Computed values

- Rb₄HFBr₂ in P2/m: HSE bulk modulus 14 GPa
- MgPb$_4$Se$_3$S$_2$ in Immm: GGA-PBEsol (remark: doubtful: the cell and its end members may not have kept one structure) energy of mixing from MgPb4S5 and MgPb4Se5 in the Immm structure 9.367 meV/atom
- NaLiS in P42/mmc: optB86b-vdW volume 20 Å³/atom
- half-Heusler ZrIrSb: AK13 mean electronic relative permittivity 15.30, long-wavelength refractive index (mean over directions) 3.911, birefringence (extraordinary less ordinary index) 0.000
- Ra2YPO6 in Fm-3m: BEEF-vdW (remark: without LO-TO splitting) top optical phonon 669 cm-1
- CdHgZn$_2$S$_4$ in R3m, -1.5% uniaxial strain along [11-20]: r²SCAN (remark: without LO-TO splitting) top optical phonon 335 cm-1
- Ac$_2$SeSBr$_2$ in P$\bar{4}$m2: PET-OMat-S (machine-learned potential) volume 34 Å³/atom
- Ba2SrH3O3Br3 in R3: r²SCAN static permittivity 9
- Be3ZnSe4 in P-43m, +1.5% biaxial strain in the (110) plane, other dimensions held: GGA-PBEsol calculated smallest direct gap 2.530 eV
- WO3 in Pm-3m: r²SCAN calculated smallest direct gap 2.027 eV; vs experiment: WO3 (P21/c): smallest direct gap = 3.5 eV (direct optical gap, photoelectrochemical)
- Cd$_4$MgSe$_2$Te$_3$ in R3m: PET-MAD-S 1.6+D3(BJ) (machine-learned potential) shear modulus (Hill average) 13.35 GPa, Young's modulus (Hill average) 36.24 GPa, elastic constant C11 63.99 GPa, elastic constant C12 31.84 GPa, elastic constant C13 30.17 GPa, elastic constant C33 67.94 GPa
- MgLaIr2Ge2 in P-3m1: SCAN (remark: doubtful: it includes the strain energy of another functional's geometry) energy of formation -0.8 eV/atom
- CdGa in P$\bar{6}$m2, on the lattice of MgGa: r²SCAN (remark: doubtful) mean Fermi velocity 13.40 10⁵ m/s
- BaAg$_2$PtAu in I4mm, on the lattice of BaMg2PtAu: rVV10 density of states within about 0.2 eV of the Fermi level 0.360 states/eV per atom
- InAlB2P4 in Pm: GGA-PBEsol bulk modulus 96 GPa
- Ta$_2$NbPt in Fm$\bar{3}$m: rev-vdW-DF2 density of states within about 0.2 eV of the Fermi level 0.992 states/eV per atom, mean Fermi velocity 3.468 10⁵ m/s